First-principles data

ScHfOs2Ir6 (Amm2, orthorhombic), nonmagnetic calculation by r2SCAN meta-GGA -> mass per unit volume 19.42 g cm⁻³, cohesion energy 7.32 eV atom⁻¹, total density of states (TDOS) at EF 0.943 per eV per atom
glaserite-type K3YbV2O8 by the free ion's multiplets -> effective paramagnetic moment μ_eff of the isolated f-electron ion at 300 K 4.5 μ_B
LaIrPtSi2 (P4/nmm) by r2SCAN meta-GGA -> mean atomic volume 17.9 Å³ per atom
KTh2SbTe3 (Cc) by r2SCAN+rVV10 -> mass per unit volume 7.54 g cm⁻³, formation energy ΔEcp relative to the most competing phases 81 meV/atom, cohesion energy 4.71 eV atom⁻¹